## ZrAlGe in Cmcm
r2SCAN results
density: 5.790 g/cm³
mean distance to the nearest neighbour: 2.748 Å
lattice constant a: 3.881 Å
lattice constant b: 14.62 Å
lattice constant c: 3.857 Å
mean distance from the Zr site to its 12 nearest neighbours: 2.990 Å

## Ga3B3As4Bi2 in P3m1
r2SCAN results
density: 6.441 g/cm³
mean distance to the nearest neighbour: 2.273 Å
lattice constant a: 3.870 Å
lattice constant c: 19.07 Å
mean distance from the Bi site to its first shell of neighbours: 2.381 Å